First-principles data

4H-carborundum, Ta-for-Si substitution, lowest-energy configuration for each charge state by hybrid DFT (HSE06) (remark: a charge isn't stable at this strain; not checked against measurements) => change in formation energy at -2% biaxial strain in the (001) plane (charge -1, Fermi level at the valence band top) 577 meV, change in formation energy at -1% strain under uniaxial stress along [100] in the most favourable orientation (charge -1, Fermi level at the valence band top) 60 meV
β-gallium sesquioxide (C2/m), O–Al defect pair (O$_\text{i}$–Al$_\text{Ga}$), lowest-energy configuration for each charge state by hybrid DFT (HSE06) (remark: it may have changed its form; not checked against measurements) => change in formation energy at -2% biaxial strain in the (001) plane (charge -2, Fermi level at the valence band top) 73 meV, change in formation energy at +2% biaxial strain in the (001) plane (charge -2, Fermi level at the valence band top) -443 meV
rhombohedral LaAlO3 (R-3c), Mg on Al's site, in its lowest form at each charge by hybrid DFT (HSE06) (remark: rough, as the host's stress is far from linear; it may have changed its form; not checked against measurements) => change in formation energy at -2% biaxial strain in the (001) plane (charge -1, Fermi level at the valence band top) 235 meV